DFT results

HfS5Y2 in Pnma
functional: r2SCAN+rVV10
bulk modulus: 95 GPa

LuBiS3 in Pnma
functional: DFT-r2SCAN
bulk modulus: 41 GPa

AgBaFS in P4/nmm
functional: r2SCAN+rVV10
bulk modulus: 62 GPa

κ-GeHf9Mo4
functional: DFT-r2SCAN
bulk modulus: 144 GPa